neutral Ba atom interacting with a neutral Pt atom in vacuum, lowest electronic state found, relative to the separate atoms by scalar-relativistic ωB97M-V (remark: not checked against measurements) => interaction energy (0.4 Å apart) 9086.4 eV, interaction energy (0.45 Å apart) 6349.5 eV, interaction energy (0.5 Å apart) 4591.7 eV, interaction energy (0.6 Å apart) 2549.8 eV, interaction energy (0.7 Å apart) 1468.6 eV, interaction energy (0.8 Å apart) 883.3 eV